DFT results

Task: estimate the ωB97M-V/SMD//B3LYP-D4 result for the third transition state in the aqueous cleavage of the Si-Si bond of SiH(OH)-SiH2 in the ring SiH(OH)(SiH2)3 (a cluster model of amorphous silicon) by HF2⁻ (3 further explicit waters, etchant at 1 mol/L, associative path; at this point: 2 H transfers).
Answer: intrinsic atomic orbital (IAO) charge on the Si center 1.27 e and partial charge on the leaving silicon from intrinsic atomic orbital analysis -0.16 e

Task: estimate the HSE06 (partly with r2SCAN force constants) + T-matrix and Boltzmann transport result for La on Zn's site in ZnInGaO4 (R3m) (ordered model, charge +1, no free-carrier scattering, 1e20 defects/cm³) (remark: the same calculation in r2SCAN missed its lab check on dopants that give free carriers; the defect's scattering is probably a little low; the real, disordered material conducts heat much less well).
Answer: κ_lat perpendicular to c at room temperature 16.8 W/m-K and c-axis lattice thermal conductivity κ_L at room temperature 12.0 W/m-K

Q: What does r2SCAN+rVV10 give for a restructured amorphous Al2O3 surface bearing OH groups following uptake of 1.8 HF per nm² (surface unit cell of 1.11 nm²) (remark: a rebuilt layer, which a real surface needn't reach; from a provisional projection; one patch of a glass that a learned potential made)?
A: The average O-Al back-bond ICOHP before surface modification (bonds that stay intact, surface O that receives 1 added H) is -4.74 eV and the final-state average ICOHP of the unbroken back bonds to Al of surface O atoms having 1 added H neighbors is -5.31 eV.

Q: What does r²SCAN give for N on O's site in amorphous In-Ga-Zn oxide (In:Ga:Zn = 2:1:1) (at an O site originally bonded to Ga at 1.86 Å, Ga at 1.90 Å, In at 2.05 Å) (remark: a learned potential made the glass; not checked against measurements, and a related check on crystals missed; a single hole may be bound too weakly; one site in one model)?
A: The (+1/0) defect level below the bottom of the conduction band is 1.08 eV, the (0/-1) defect level below the bottom of the conduction band is 0.00 eV, the (+1/0) defect level above the top of the valence band is 0.27 eV and the (0/-1) defect level above the top of the valence band is 1.35 eV.